{"compound": "Y2SiS", "space_group": "I41/amd", "system": "Cl substituting for S, 6.25% Cl", "method": "r²SCAN", "N(E) within ~0.4 eV of EF [states/eV per atom]": 0.174}
{"compound": "Ca5Mg", "space_group": "P-62m", "system": "neutral missing Mg atom, 36 atoms per supercell", "method": "HSEsol", "N(E) within ~0.4 eV of EF [states/eV per atom]": 0.862}
{"compound": "Nb3Cr3C", "space_group": "Fd-3m", "method": "HSE03", "remark": "doubtful: the average over energy may be far from the value at the Fermi level itself, and can even change the other way", "N(E) within ~0.4 eV of EF [states/eV per atom]": 0.434}
{"compound": "As2GaIn3N2", "space_group": "Cmm2", "system": "neutral As-on-N antisite, 32 atoms per supercell", "method": "r²SCAN", "N(E) within ~0.4 eV of EF [states/eV per atom]": 0.117}